Simulation summary

Within DFT-PBEsol, CuAg5As2S8 [C2] is found to have a ΔE$_{mix}$ vs. I$\bar{4}$2m Cu$_3$AsS$_4$ and I$\bar{4}$2m Ag$_3$AsS$_4$ of 1.523 meV/atom.
Cu2AgAsS4 [C2] was studied in rMS-RPBEl (remark: doubtful: it includes the strain energy of another functional's geometry), where its ΔE$_{mix}$ vs. I$\bar{4}$2m Cu$_3$AsS$_4$ and I$\bar{4}$2m Ag$_3$AsS$_4$ equals 22.32 meV/atom.